Computed values

amorphous InGaZnO4 with a low mass density of 5.53 g cm⁻³, In atom (with a share of the trapped electrons; neighbours O at 2.10, 2.36, 2.55 and 2.60 Å; nearest metal In at 3.32 Å; 1.81 Å from the defect) at an O vacancy (charge 0; the missing O was bonded to 3 In; nearest metals In at 1.8 Å, In at 2.3 Å, In at 2.3 Å, Ga at 3.6 Å and Zn at 3.6 Å) / r2SCAN meta-GGA (remark: not checked against measurements; a learned potential made the glass; with the core hole its sign may differ) / initial-state In 1s binding-energy shift (relative to its element's mean in the defect-free film): 0.27 eV / initial-state In 1s binding-energy shift (relative to the same atom without the defect): 0.09 eV